DFT results

crystal	symmetry	system	functional	electron effective mass m* [mₑ]
MgZnSiO4	C2/m	-3% uniaxial strain along [010], other dimensions held	DFT (PBE)	0.37
LuScSi2O7	C2	-	DFT (r2SCAN)	2.25